Simulation summary

hexagonal TaIrGe (P-6m2, no. 187), using the HfIrGe cell parameters
functional: DFT (PBEsol)
e-ph resistivity at 300 K (I ∥ ab): 32.28 μΩ cm
c-axis ρe-ph at 300 K: 29.25 μΩ cm
λep: 0.236
electronic mean free path at T = 300 K: 9.992 nm

rhombohedral Cd4SSe2Te (R3m, no. 160), -2% biaxial strain parallel to (10-10)
functional: HISS
calculated Eg^dir: 1.140 eV
strain energy: 5.752 meV atom⁻¹
mean in-plane normal stress in the tension-positive convention: -1.587 GPa

tetragonal Sr2Fe2OS2H2 (I4/mmm, no. 139)
functional: hybrid DFT (HSE06)
lowest q = 0 optical phonon frequency ν_opt (minus sign if imaginary): 85.08 cm^-1

alpha-cristobalite SiO2 (P4_12_12, no. 92)
functional: HSE06+BSE
lowest direct exciton binding energy: 1.328 eV
refractive index n at 589 nm with electron-hole interaction: 1.544
observed: refractive index = 1.484 (α-cristobalite, at 589.2 nm); SiO2 (α-quartz, P3121): exciton binding energy = 0.6 eV (single crystal, approximate, absorption edge minus first exciton peak)

orthorhombic Ti5Ge (Cmmm, no. 65)
functional: GAM
mean atomic volume: 16.5 Å³/atom

cubic Ir3PtSn8 (Pm-3m, no. 221)
functional: DFT (r2SCAN)
mean atomic volume: 21.7 Å³/atom

Ba2InO3Br (P4/nmm), +1% biaxial strain in the (001) plane
functional: DFT (r2SCAN)
a-axis length: 4.303 Å
cell parameter along the c axis: 15.44 Å
calculated density: 6.009 g/cm^3
mean nearest-neighbour distance: 2.442 Å
min. In–1NN distance: 2.081 Å
longest In bond length in the first coordination shell: 2.178 Å

tetragonal HfRu2Si2 (I4/mmm, no. 139)
functional: MACE-MPA-0 (machine-learned potential)
mean atomic volume: 15.7 Å³/atom

tetragonal Al4AsTe3 (I4/mmm, no. 139)
functional: HISS
remark: without LO-TO splitting
top zone-centre optical mode: 222 cm^-1

cubic perovskite RbMgCl3, -0.5% biaxial strain parallel to (110)
functional: DFT (r2SCAN)
remark: without LO-TO splitting
top zone-centre optical mode: 279 cm^-1

ZnGeO3 (P-1)
functional: DFT (PBEsol)
remark: without LO-TO splitting
top zone-centre optical mode: 774 cm^-1

tetragonal Nb3In (P4/mmm, no. 123)
functional: rev-vdW-DF2
remark: doubtful: it includes the strain energy of another functional's geometry
formation enthalpy: -0.02 eV atom⁻¹

tetragonal zircon BiVO4
functional: DFT (r2SCAN)
Voigt–Reuss–Hill shear modulus: 37.71 GPa
Young's modulus E in the Hill approximation: 102.8 GPa
C11: 208.6 GPa
C12: 46.79 GPa
C13: 90.74 GPa
C33: 286.5 GPa

rhombohedral Pb3Ge2S3Se2 (R3m, no. 160)
functional: DFT-LDA
formation enthalpy: -0.46 eV atom⁻¹

Cs2CdHgSb2 (P-6m2)
functional: DFT (PBEsol)
C44: 9.92 GPa
Poisson's ratio (Hill): 0.252
polycrystalline longitudinal elastic wave velocity vl: 2.676 km/s
aggregate shear-wave velocity VS: 1.542 km/s
ΘD (elastic): 149.9 K

triclinic Cd2HgS2Se (P1, no. 1)
functional: DFT (PBEsol)
formation enthalpy: -0.41 eV atom⁻¹